{"compound": "orthorhombic Cu2SiTe3", "space_group": "Cmc21", "system": "temperature: 300", "method": "r2SCAN+rVV10", "c-axis lattice thermal conductivity at room temperature from the Boltzmann transport equation with r2SCAN [W m-1 K-1]": 7.92}
{"compound": "braggite (PdPt3S4)", "system": "temperature: 300", "method": "r²SCAN", "c-axis lattice thermal conductivity at room temperature from the Boltzmann transport equation with r2SCAN [W m-1 K-1]": 27.96, "r2SCAN gain in phonon thermal conductivity at room temperature with all elements monoisotopic [%]": 10.4}
{"compound": "Rb9In4As7", "space_group": "P-1", "system": "temperature: 300", "method": "r2SCAN+rVV10", "c-axis lattice thermal conductivity at room temperature from the Boltzmann transport equation with r2SCAN [W m-1 K-1]": 0.39}
{"compound": "orthorhombic NaMgF3 (sodium magnesium trifluoride)", "space_group": "Pnma", "system": "temperature: 300", "method": "r²SCAN", "c-axis lattice thermal conductivity at room temperature from the Boltzmann transport equation with r2SCAN [W m-1 K-1]": 3.88}
{"compound": "zinc-blende cadmium(II) selenide", "system": "temperature: 300, grain: 50", "method": "r²SCAN", "c-axis lattice thermal conductivity at room temperature from the Boltzmann transport equation with r2SCAN [W m-1 K-1]": 8.18, "r2SCAN lattice thermal conductivity for 50 nm grains normalized to the bulk value at room temperature [%]": 31, "experiment": "CdSe (hexagonal, point group 6mm, P63mc): thermal conductivity = 6.9 W/(m K) (single crystal, along c, 293 K)"}
{"compound": "BSb", "space_group": "P63mc", "system": "temperature: 300", "method": "r²SCAN", "c-axis lattice thermal conductivity at room temperature from the Boltzmann transport equation with r2SCAN [W m-1 K-1]": 286.08}
{"compound": "cubic Zn3NF3", "space_group": "Pm-3m", "system": "temperature: 300", "method": "r²SCAN", "c-axis lattice thermal conductivity at room temperature from the Boltzmann transport equation with r2SCAN [W m-1 K-1]": 5.76}
{"compound": "MgSe2", "space_group": "Pnnm", "system": "temperature: 300", "method": "r2SCAN+rVV10", "c-axis lattice thermal conductivity at room temperature from the Boltzmann transport equation with r2SCAN [W m-1 K-1]": 9.02}